DFT results

## As DB (backed by 2 Ga + 1 In) near the Al2O3/In0.5Ga0.5As(110) interface, 1.0 Å into the In0.5Ga0.5As from interface 1, the upper (110) face of In0.5Ga0.5As against Al2O3, total charge 0, reaction: As• + NH3 → As-NH2 + H
RPBE results
remark: one path at one site in one model; the released atom ends up bonded, not free; an end point may not be fully relaxed; not checked against measurements
energy of the final state relative to the neutral dangling bond alone and NH3 in the gas: 2.16 eV